Calculated properties

hybrid DFT (HSE06) gives the La-Y-Mn-Sn compound La2YMn4Sn4 in Immm, orthorhombic (external pressure of 6 GPa) (remark: not the ground state) a net magnetic moment μ of 1.55 μB/atom.
DFT (r2SCAN) gives the rubidium potassium silver antimonide Rb2KAg3Sb2 in R-3m, rhombohedral (+1% (10-10) biaxial strain) (remark: doubtful) a m_h* (harmonic average over directions) of 0.733 m0.
DFT (r2SCAN) gives Fr5BrClI3 in P1 (Cm order with 42% unlike pairs) a theoretical electronic band gap of 4.02 eV.
SevenNet-l3i5 (machine-learned potential) gives Ba2CaSSe3Sr in C2/m, monoclinic (C2/m configuration, 50% heteroatomic pairs) a G_VRH of 20.11 GPa, an E_Hill of 51.72 GPa, an ω_max(Γ) of the simulation cell of 180.7 1/cm, a relative energy vs. Pm ordering of 9.013 meV/atom, a ν_H of 0.286 and a polycrystalline longitudinal sound velocity of 3.936 km s⁻¹.
DFT (PBEsol) predicts that Pd9Ni2Te in P4/mmm has a formation enthalpy of -0.03 eV atom⁻¹.
r2SCAN+rVV10 gives PtRhNiAl3 in P4mm (-1.2% uniaxial strain along [110]) a cell volume per atom of 13.0 Å3/atom.
DFT (r2SCAN) gives the Au-Ag-Ga compound Au2Ag2Ga in P4/mbm, tetragonal (-1% strain applied along the [110] axis) (remark: doubtful) a strain energy of 0.378 meV/atom.
LDA (VWN) predicts that the zinc hafnium zirconium nitride Zn2HfZrN4 in P2/m, monoclinic has a theoretical smallest valence-to-conduction band gap at the same k-point of 1.868 eV.